Computed values

Within DFT (r2SCAN), ScHfSi2 (Amm2, no. 38) is found to have a K_0 of 132 GPa.
Sr5Al6 (P-6m2, no. 187) was studied in DFT (r2SCAN), where its K_0 equals 37 GPa.
Within r2SCAN+rVV10, LiSr4B3N6 (Im-3m, no. 229) is found to have a K_0 of 82 GPa.
Sb4S3 (Pnma, no. 62) was studied in r2SCAN+D4, where its K_0 equals 11 GPa.
Within DFT (r2SCAN), Cd2ScSbO6 (P2_1/c, no. 14) is found to have a K_0 of 181 GPa.
Within r2SCAN+rVV10, Cu2HgSiTe3S (Cm, no. 8) is found to have a K_0 of 60 GPa.
GdSeF (P4/nmm) was studied in DFT (r2SCAN), where its K_0 equals 98 GPa.
Within DFT (r2SCAN), Mg5Pd6Ag4Si16 (F-43m, no. 216) is found to have a K_0 of 111 GPa.
MnFeAs (P-62m, no. 189) was studied in DFT (r2SCAN), where its K_0 equals 85 GPa.
Within DFT (PBEsol), Pd7Te (Fm-3m) is found to have a K_0 of 185 GPa.
Within r2SCAN+U, orthorhombic FeGaO3 is found to have a K_0 of 193 GPa. Experimentally, FeGaO3 (Pna21) has a bulk modulus of 226 GPa (Pc2_1n).
AgMgGaTe3 (C222_1, no. 20) was studied in DFT (r2SCAN), where its K_0 equals 42 GPa.
Within DFT (r2SCAN), Ba2In2O5 (Pbca, no. 61) is found to have a K_0 of 50 GPa.
Within DFT (r2SCAN), Ca4GeN4 (P21/c) is found to have a K_0 of 91 GPa.
Within DFT (r2SCAN), Ti10Ga3Sb3 (Fmm2, no. 42) is found to have a K_0 of 126 GPa.
Mg2Ni2Ge (C2/c, no. 15) was studied in DFT (r2SCAN), where its K_0 equals 89 GPa.
Er2CTe (P6_3/mmc, no. 194) was studied in r2SCAN+rVV10, where its K_0 equals 101 GPa.
Within r2SCAN+U, Gd3Cu4P4O2 (I4/mmm) is found to have a K_0 of 104 GPa.
Nb2SiC (P6_3/mmc, no. 194) was studied in DFT (r2SCAN), where its K_0 equals 217 GPa.
Within r2SCAN+U, NaCo2(SeO4)2(OH)·H2O (Cm) is found to have a K_0 of 59 GPa.
Within r2SCAN+U, Ba2Mn(OH)6 (P2_1/c, no. 14) is found to have a K_0 of 44 GPa.
FeV(PO4)2F2 (P-1, no. 2) was studied in r2SCAN+U, where its K_0 equals 60 GPa.
Sr5Ti5O13 (P4/m, no. 83) was studied in DFT (r2SCAN), where its K_0 equals 138 GPa.
La2Co2Br (P-6m2, no. 187) was studied in DFT (r2SCAN), where its K_0 equals 53 GPa.